Simulation summary

Formula  Symmetry  Theory  Result
Ba$_2$Ge$_2$NiO$_7$  P2$_1$2$_1$2  r2SCAN meta-GGA  calculated lowest unoccupied minus highest occupied band energy on the Brillouin-zone sampling grid (can exceed the band gap, 0 if smaller than 0.1 eV) 1.93 eV
rhombohedral Sb$_2$Se$_3$  -  DFT-LDA  elastic stiffness constant C$_{44}$ 36.80 GPa; Poisson's ratio (Hill) 0.239